- InNi4Tm (F-43m): GGA-PBEsol calculated density 10.47 g cm⁻³, DOS at E_F 0.77 per eV per atom
- NbSCl3 (C2/c): r²SCAN+rVV10 formation enthalpy -1.43 eV/atom
- FeSbO4 (iron(III) antimonate) (I4_1md): PBE0 theoretical minimum vertical gap between the valence and conduction bands 3.88 eV, calculated density 6.09 g cm⁻³ [expt.: FeSbO4 (rutile, P42/mnm): density 6 g/cm³ (powder)]
- PuBC (Cmcm): GGA-PBE calculated density 12.04 g cm⁻³, decomposition energy ΔE_d (compound minus competing phases) 6 meV/atom, cohesion energy 6.09 eV/atom, DOS at E_F 1.71 per eV per atom
- Cr3Sb4O6F6 (I23): GGA-PBE maximum atomic magnetic moment μ_max 2.94 Bohr magnetons, volume magnetization μ_0M 0.46 T, unsigned degree of spin polarisation at E_F 48 %, energetic preference for ferromagnetism over the lowest-lying alternative ordering 59 meV per magnetic atom
- VBaO3 (Pm-3m): GGA-PBE formation enthalpy -2.66 eV/atom
- PdGeTeO6 (P312): HSE theoretical bandgap energy 3.43 eV
- MoTeSe (P21/m): r²SCAN+D4 volume per atom 24.1 A^3/atom
- AlAgSi2P4 (I-42m): r²SCAN+rVV10 formation enthalpy -0.26 eV/atom
- Cs2AuTaS4 (C2): r²SCAN+rVV10 decomposition energy ΔE_d (compound minus competing phases) 25 meV/atom
- VNbGdN4 (Cmc2_1): r²SCAN theoretical minimum vertical gap between the valence and conduction bands 0.90 eV
- AlInF4 (P4/mbm): r²SCAN volume per atom 13.7 A^3/atom
- OsMnCa2O6 (P2_1/c): r²SCAN calculated density 6.16 g cm⁻³, decomposition energy ΔE_d (compound minus competing phases) 16 meV/atom, cohesion energy 5.58 eV/atom
- Ir2BaP2 (P4/nmm): r²SCAN formation enthalpy -0.78 eV/atom
- CuNa7F9 (R3m): r²SCAN volume per atom 12.4 A^3/atom
- AlMgLiF6 (P4_2nm): r²SCAN theoretical bandgap energy 8.68 eV